Calculated properties

formula  symmetry  theory  result  measured
tetragonal Ca2LaGaS5  No. 123  r2SCAN meta-GGA  density 3.57 g/cm³; energy above competing phases 222 meV/atom; cohesive energy 4.67 eV/atom  -
triclinic AgC2Sb  No. 2  r2SCAN+rVV10  density 6.21 g/cm³; energy above competing phases 42 meV/atom; cohesive energy 5.30 eV/atom; states at Fermi level 0.10 per eV per atom  -
VO(PO4)  Ama2  r2SCAN meta-GGA  density 2.46 g/cm³; energy above competing phases 39 meV/atom; cohesive energy 5.57 eV/atom  -
cubic Rh2MnSi  No. 225  r2SCAN meta-GGA  density 9.11 g/cm³; energy above competing phases -15 meV/atom; cohesive energy 5.42 eV/atom; states at Fermi level 0.27 per eV per atom  -
MoSeF7  P3m1  r2SCAN+U+rVV10  density 3.65 g/cm³; energy above competing phases 69 meV/atom  -
rhombohedral Cu3Co6Se8  No. 166  r2SCAN meta-GGA  density 5.98 g/cm³; cohesive energy 3.76 eV/atom; states at Fermi level 0.267 per eV per atom  -
V2WO7  P21/c  r2SCAN+U+rVV10  density 6.14 g/cm³; energy above competing phases 38 meV/atom  V2WO7 (monoclinic, C2): density 5.41 g/cm³ (directly measured, not X-ray)
orthorhombic ZrCo2Ag  No. 51  r2SCAN meta-GGA  density 8.53 g/cm³; energy above competing phases 114 meV/atom; cohesive energy 4.58 eV/atom; states at Fermi level 0.59 per eV per atom  -